{"compound": "YAl3N4", "space_group": "Cm", "system": "Be_Y, alloy with an ordered atomic arrangement", "method": "DFT-r2SCAN", "shortest Be–N separation, defect charge +1 [angstrom]": 1.75, "beryllium displacement from the lattice site in the +1 charge state [angstrom]": 0.36}